{"formula": "a-InGaZnO (In:Ga:Zn = 2:3:1)", "case": "In atom (bonded to 4 O; 3.12 Å from the defect) at an O vacancy holding two H (charge +2; as one H on metal and a hydroxyl; the missing O was bonded to 1 In and 2 Ga; nearest metals Ga at 1.9 Å, In at 2.1 Å, Ga at 2.5 Å, In at 3.1 Å and Ga at 3.5 Å)", "xc": "r2SCAN", "remark": "such values missed their lab check, which had only other elements; a learned potential made the glass", "QCC C_Q for In-115 [MHz]": 196, "asymmetry parameter η of the electric field gradient tensor": 0.73}
{"formula": "α-cristobalite SiO2(101) slab bearing 4.9 single silanols (≡Si-OH) per square nanometer of surface", "case": "band of the O-H stretch of weakly hydrogen-bonded OH bonded to Si (the higher in wavenumber of 2 such; 2 modes per cell) at the reacting site before the step O-H* + SiMe3(NC4H8) → O-SiMe2(NC4H8)* + CH4, 1.6 nm² per periodic cell", "xc": "PBEsol", "average length of the bonds undergoing the stretching vibration [Å]": 0.979}
{"formula": "B3 AlAs", "case": "nickel incorporated on the aluminum sublattice, lowest-energy configuration for each charge state", "xc": "HSE06", "remark": "not checked against measurements", "ε(0/-1) − E_VBM at ΔV/V = -1.5% (hydrostatic) [eV]": 0.486, "ε(0/-1) − E_VBM at ΔV/V = +1.5% (hydrostatic) [eV]": 0.441, "ε(0/-1) − E_VBM at -2% (001) biaxial strain, lowest-energy orientation [eV]": 0.409, "ε(0/-1) − E_VBM at +2% (001) biaxial strain, lowest-energy orientation [eV]": 0.277, "CTL (0/-1) from the valence band edge at -1% strain, [110] uniaxial loading, most favourable orientation [eV]": 0.400, "CTL (0/-1) from the valence band edge at +1% strain, [110] uniaxial loading, most favourable orientation [eV]": 0.401}
{"formula": "amorphous Ga-Zn-O with Ga:Zn = 1:1", "case": "O atom (bonded to 1 Ga and 2 Zn; 2.95 Å from the defect) at interstitial H (charge -1; as H on metal; nearest metals Zn at 1.6 Å, Zn at 1.6 Å, Ga at 2.7 Å, Ga at 3.0 Å and Ga at 3.4 Å)", "xc": "r2SCAN", "remark": "such values missed their lab check; a learned potential made the glass; usually not the lowest form at this charge; includes a lasting rearrangement of the glass", "electric quadrupole coupling constant C_Q of the O-17 nucleus [MHz]": 5.34, "asymmetry parameter η of the electric field gradient tensor": 0.38}
{"formula": "a-InGaZnO (In:Ga:Zn = 3:1:1)", "case": "O atom (bonded to 3 In and 1 Ga; 2.68 Å from the defect) at an O vacancy (charge +2; the missing O was bonded to 2 In and 1 Ga; nearest metals Ga at 1.7 Å, In at 2.1 Å, In at 2.3 Å, In at 3.2 Å and Ga at 3.3 Å)", "xc": "LAK on r2SCAN geometries", "remark": "such values missed their lab check; a learned potential made the glass; the sign means little, as η is near 1", "electric quadrupole coupling constant C_Q of the O-17 nucleus [MHz]": -3.27}
{"formula": "hexagonal TaN", "sg": "P-62m", "case": "palladium impurity atoms dissolved, Δμi ≤ 0 and vacancy E_f ≥ 0 as the only bounds on the rich limits, no limits from other compounds", "xc": "PBEsol on r2SCAN geometries", "remark": "the same calculation in r2SCAN missed its lab check; may not be converged with the cell's size; this route is in doubt", "equilibrium Ea for Ta-vacancy-assisted diffusion from the ground-state site, Ta-rich [eV]": 6.78, "equilibrium activation energy for diffusion by the Ta vacancy mechanism, relative to its most stable site (N-rich limit) [eV]": 4.09}
{"formula": "4H-SiC", "sg": "P6_3mc", "case": "fluorine incorporated on the carbon sublattice neighboring a missing carbon atom, C_k–C_k site pair, M(q = +3) = 0 μ_B, M(q = +2) = 1 μ_B, with the q = +3 state metastable", "xc": "HSE06 + one-dimensional multiphonon theory", "remark": "the repulsion is overstated; such values missed their lab check badly, and real capture can be far faster", "σp(T = 300 K) for direct multiphonon capture of a hole at a defect of charge +2 [cm²]": 1.2e-20, "σp(T = 150 K) for direct multiphonon capture of a hole at a defect of charge +2 [cm²]": 3.6e-22, "σp(T = 450 K) for direct multiphonon capture of a hole at a defect of charge +2 [cm²]": 7.5e-20, "hole capture coefficient Cp at 300 K by direct multiphonon capture, initial charge state +2 [cm³/s]": 1.1e-13, "thermal activation energy of σp near 300 K, hole capture by the defect in charge state +2 [eV]": 0.12}
{"formula": "orthorhombic Sb2Se3", "case": "interstitial titanium atom", "xc": "HSE06", "remark": "a lower state may be missing; this method missed its lab check on levels", "photoluminescence linewidth at 300 K for recombination of a conduction-band electron with the defect in charge state +4 [eV]": 0.23}
{"formula": "rhombohedral BaTiO3", "sg": "R3m", "case": "F on O's site", "xc": "HSE06", "remark": "the host's gap is unsure; this method missed its lab check", "donor level (+/0) below Ec [eV]": 0.62}
{"formula": "pristine m-WO3(001)", "case": "ordered monolayer of the thiol C7H8S (R-SH → RS* + H*, R = benzyl, H* on a surface anion), 1.84 molecules/nm², 1 per cell", "xc": "BEEF-vdW on rev-vdW-DF2 geometries", "remark": "not checked against measurements; protons moved, so the layer isn't quite the equation's product", "energy change per molecule on reaction of the gas with the uncoated surface (negative if energy is released) [eV]": -0.79}
{"formula": "gaseous IrOF2", "case": "name: difluorooxoiridium", "xc": "binary-encounter-Bethe (BEB) theory on G0W0 levels//ωB97X-D3(BJ)", "remark": "not checked against measurements", "total electron impact ionisation cross-section at 100 eV [Å²]": 9.11, "total electron impact ionisation cross-section at 200 eV [Å²]": 8.05, "total electron impact ionisation cross-section at 500 eV [Å²]": 5.18, "total electron impact ionisation cross-section at 1000 eV [Å²]": 3.26}
{"formula": "hexagonal VN", "sg": "P-6m2", "case": "silver diffusion via vacancies, substituting for N, as a complex with a vacant N site", "xc": "RPBE on r2SCAN geometries", "remark": "the same calculation in r2SCAN missed its lab check; an upper bound", "diffusion activation energy at constant vacancy concentration [eV]": 2.11}
{"formula": "amorphous In-Ga-Zn oxide (In:Ga:Zn = 1:1:4)", "case": "O atom (bonded to 1 Ga and 3 Zn at 1.88 to 2.05 Å), defect-free, quenched sample 6", "xc": "HSE06 on r2SCAN geometries", "remark": "such values missed their lab check; a learned potential made the glass", "electric quadrupole coupling constant C_Q of the O-17 nucleus [MHz]": 2.79}
{"formula": "monoclinic ZrO2", "sg": "P21/c", "case": "Ir on Zr's site, charge 0, spin 1/2, about C1 symmetry, nucleus: O with 3 Zr at 2.08 to 2.15 Å, 2.77 Å from the atom with the most spin", "xc": "r2SCAN on HSE06 geometries", "remark": "in a test radical the isotropic part was over 25% off the all-electron value", "¹⁷O Fermi contact term [MHz]": -18.7, "¹⁷O dipolar hyperfine coupling T (A∥ = a_iso + 2T) [MHz]": -7.07}
{"formula": "amorphous phase of ZrSiO4", "case": "reaction Si-O + H2 → Si-H + H-O of one molecule with one Si-O bond, average of 3 typical bonds", "xc": "rev-vdW-DF2 on r2SCAN+rVV10 geometries", "remark": "barely checked against measurements; a learned potential made the glass; probably about 0.2 eV too low, to judge by coupled cluster on molecules; the search is unsure in glasses with a metal; at some sites the attacked bond doesn't fully break; at some sites it includes the molecule's move from another atom, where it may react more easily", "activation energy relative to the molecule's lowest-energy state next to the bond [eV]": 2.18}
{"formula": "rhombohedral Sb2Te3", "sg": "R-3m", "case": "interstitial Pd, with the pure elements as reservoirs", "xc": "rev-vdW-DF2 with HSE06 band edges", "remark": "an unsure finite-size correction; a lower state may be missing; not checked against measurements", "defect formation energy at mid-gap [eV]": 0.16, "equilibrium charge state for a mid-gap Fermi level [e]": 0.00}
{"formula": "the aqueous equilibrium [MoO(OH)3(H2O)] + C2H4O2 ⇌ [MoO(C2H3O2)(OH)2(H2O)2]", "case": "ligand, in any protonation state: acetate", "xc": "ωB97M-V/SMD//B3LYP-D4 with no outer waters", "remark": "not checked against measurements, and ωB97M-V/SMD's mean absolute error on binding constants is 9.3 log units", "decimal logarithm of the equilibrium constant K at 25 °C": -0.1, "standard Gibbs energy of reaction (ΔrG°) at 25 °C [kJ mol⁻¹]": 0.8}
{"formula": "B(CH3)3 + NH2 → B(CH2)(CH3)2 + NH3 (abstraction, gas phase)", "xc": "PBE0-D3(BJ)//ωB97X-D3(BJ)", "ΔrH(298 K) [kJ mol⁻¹]": -45.2}
{"formula": "single Sb atom adsorbed on Zn(0001)", "xc": "RPBE", "remark": "not checked against measurements", "adatom adsorption energy E_ads (gas-phase atom as zero, negative if bound) [eV]": -1.944}
{"formula": "thermal ALD of TiSi2 on Si/Ti-terminated C54-TiSi2(131) (axes a < b < c) from TiCl4, then SiH4, then H2", "case": "doses: 10 Pa for 2 s then 100 Pa for 10 s then 100 Pa for 10 s, with 5 s purges", "xc": "a mean-field microkinetic model on optB88-vdW//rev-vdW-DF2 (worse than guessing on published processes)", "remark": "this model missed its lab check; some by-products' volatility is assumed; saturation is unsure, as dense layers rebuild the surface; no growth of TiSi2; that may be false, as this functional puts deposition too far uphill", "net growth per cycle (GPC) of Si at 100 °C [atoms/nm²]": 0.00, "net growth per cycle (GPC) of Ti at 100 °C [atoms/nm²]": 0.00, "net growth per cycle (GPC) of Si at 200 °C [atoms/nm²]": 0.00, "net growth per cycle (GPC) of Ti at 200 °C [atoms/nm²]": 0.00, "net growth per cycle (GPC) of Si at 300 °C [atoms/nm²]": 0.00, "net growth per cycle (GPC) of Ti at 300 °C [atoms/nm²]": 0.00}
{"formula": "Ga_Si defect near the interface of Si3N4 with the polar faces of GaN", "case": "5.0 Å into the amorphous Si3N4 from interface 2, the N face, (000-1), of GaN against Si3N4, at a site bonded to 4 N", "xc": "HSE06", "remark": "one site in one model", "total spin magnetisation in charge state 0 [Bohr magnetons]": 1, "nearest-neighbor distance of the Ga atom, to N, charge state 0 [Å]": 1.896, "intrinsic atomic orbital charge, Ga atom, q = 0 [e]": 0.93, "highest Hirshfeld atomic spin density, on N, q = 0 [Bohr magnetons]": 0.54}
{"formula": "N2H4 adsorbed on fluorinated bixbyite Y2O3(111) with 3.1 bridging F per nm²", "case": "intact molecule, surface coverage 0.52 nm^-2", "xc": "rev-vdW-DF2//r2SCAN+rVV10", "remark": "not checked against measurements", "electronic adsorption energy ΔE_ads, exothermic negative [eV]": -1.31}
{"formula": "SiH2Cl adsorbed on Si-terminated tetragonal MoSi2(112) precovered with 2.4 (CH3)3CN per nm²", "case": "1.65 nm² cell", "xc": "rev-vdW-DF2", "net QTAIM charge on the adsorbate [e]": -0.23, "adsorption-induced work function shift Δφ [eV]": 0.36, "highest-frequency harmonic mode of the adsorbate [cm^-1]": 2209}
{"formula": "cubic ordered Ga0.875Al0.125As", "sg": "F-43m", "case": "lanthanum incorporated on the aluminum sublattice, atomically ordered alloy", "xc": "r2SCAN", "dNN(La–As) at q = 0 [Å]": 2.76, "off-center displacement of La (charge state 0) [Å]": 1.12}
{"formula": "gas-phase dissociative ionization e⁻ + GeCl2(OiPr) → GeCl(OiPr) + Cl⁺ + 2 e⁻", "xc": "CCSD(T)//ωB97X-D3(BJ)", "remark": "not checked against measurements", "thermodynamic threshold (T = 0 K) [eV]": 14.69}
{"formula": "initially bare Ru(10-10), after adsorbing 26.2 F per nm²", "case": "reaction 1/2 F2(g) → F(surface), 0.92 nm² cell", "xc": "RPBE//r2SCAN+rVV10", "remark": "r2SCAN+rVV10 missed its lab check; a rebuilt layer, which a real surface needn't reach; its electronic state is in doubt; r2SCAN+rVV10's magnetism here may be an artefact", "integral reaction energy at this coverage, averaged from zero coverage [eV]": -2.13, "mean differential reaction energy over the coverage step from 17.4 per nm² to this coverage [eV]": -1.55}
{"formula": "V_O migration along the (-101) twin boundary of monoclinic HfO2", "case": "q = 0 e", "xc": "HSE06", "remark": "the same calculation in r2SCAN missed its lab check; not relaxed in its magnetic state", "defect segregation energy with respect to bulk HfO2 (negative = bound) [eV]": -0.16}
{"formula": "Zr on Ti's site in amorphous TiB2", "case": "mean over sites", "xc": "r2SCAN", "remark": "not checked against measurements; a learned potential made the glass; sites were chosen for an easy hop of the host's atom", "energy gained on bringing a Ti vacancy from far away to a neighbouring site [eV]": 0.22, "vacancy-mediated migration barrier into an adjacent Ti vacancy [eV]": 1.67, "ΔQ relative to Ti self-diffusion (ΔEm − Eb, vacancy mechanism, Eb > 0 for attraction) [eV]": -0.27}
{"formula": "reaction Rh(acac)(cod)* + O* → Rh(cyclo[CCH2CH2CHCHCH2CH2CH])(acac)* + OH* on Rh(211)", "case": "acac: acetylacetonate, cod: 1,5-cyclooctadiene", "xc": "rev-vdW-DF2", "remark": "this method missed its lab check", "activation energy Ea (reference: reactants adsorbed separately) [eV]": 1.27}
{"formula": "amorphous In-Zn-O with In:Zn = 5:1", "case": "O atom (bonded to 4 In; to 3 In without the defect; 3.68 Å from the defect) at an O vacancy with one H 2.8 Å away (charge -1; as H on metal; the missing O was bonded to 3 In; the metals nearest to the vacant site are In at 1.5 Å, In at 1.9 Å, In at 2.3 Å, In at 2.8 Å and In at 3.4 Å)", "xc": "r2SCAN", "remark": "not checked against measurements; a learned potential made the glass; metals trap two of the electrons, and in HSE06 such forms are almost never as stable as charge +1; without the cell's charged background, about 0.2 eV higher per unit of positive charge; with the core hole its sign may differ", "initial-state O 1s core-level binding energy shift relative to the O average in the defect-free film [eV]": -0.01, "ΔEB(O 1s, initial state) with respect to the same site in the defect-free cell [eV]": -0.01}
{"formula": "bare amorphous Al2O3", "case": "one impact of a neutral 35 eV Ar atom, incidence along the surface normal, lateral distance 0.79 Å to the O atom 0.6 Å below the top and 0.88 Å to the Al atom 1.2 Å below the top, slab temperature 0 K, at peak projectile force", "xc": "RPBE on r2SCAN geometries", "remark": "not checked against measurements; one trajectory, not a mean; a learned potential made the glass", "potential energy relative to the slab at rest and the projectile at infinity [eV]": 18.54}
{"formula": "short-circuited W(110)/Hf0.5Zr0.5O2(001)/W(110) capacitor with a polar Pca2_1 film", "case": "8 cation planes thick, ordered alloy, bcc W strained to fit the film, abrupt single-domain model, polarization counted from cubic fluorite, with Hf in place of all the outermost cations at its top interface, polarized toward the top interface", "xc": "TASK on r2SCAN+rVV10 geometries", "remark": "not checked against measurements", "Ez in the film (+z along the out-of-plane polarization) [MV/cm]": 2.8}